| Formula | System | Method | Remark | Soft-mode frequency along the a axis [1/cm] | Soft-mode frequency along the b axis [1/cm] | Soft TO mode frequency for E ∥ c [1/cm] | Soft-mode fraction of the ionic dielectric tensor component ε_ion,aa | Fraction of the b-axis ionic permittivity due to the soft mode | Fraction of the c-axis ionic permittivity due to the soft mode |
|---|---|---|---|---|---|---|---|---|---|
| anatase-phase TiO2 | film with +0.5% equibiaxial strain in the (101) plane, C2/m symmetry, axes labeled as in undistorted anatase | DFT-LDA | the same calculation in r2SCAN+rVV10 missed its lab check; r2SCAN+rVV10 missed a lab check of how strain shifts anatase's soft mode | 248 | 230 | 343 | 0.74 | 0.80 | 1 |
| rutile TiO2 with 2 La for Ti and 1 O vacancy in 8 formula units | lowest arrangement found, (001) film at -2% biaxial strain, space group P1, the ideal rutile cell's axes a ≤ b | r2SCAN+rVV10 | this method missed its lab check; the rutile cell is partly reconstructed; r2SCAN+rVV10 missed a lab check of how strain shifts anatase's soft mode; undoped rutile TiO2 comes out much too soft | 111 | 224 | 132 | 0.08 | 0.21 | 0.11 |